Ru₅Rh₃ in No. 38 by r²SCAN → volume 13.6 Å³/atom
SrCu₄In in No. 216 by LAK → density of states within about 0.2 eV of the Fermi level 0.418 states/eV per atom